Simulation summary

bare Ir(111), surface Ir atom (bonded to 9 Ir, and to C of the adsorbate; 0.1 Å above the adsorbate-free surface's top heavy atom; one of 2 alike) beside reacted RuCp2 (split into C10H8Ru (on Ir) and 2 × H (on Ir)), coverage 0.98 per nm² by PBEsol ΔSCF on r²SCAN+rVV10 geometries (remark: its lab check passed, but had no case like this; other products may be lower) → Ir 4f7/2 core-electron binding energy (CEBE) from E_F on a scale anchored to one measured line 60.71 eV, XPS chemical shift of Ir 4f7/2 from the substrate component -0.10 eV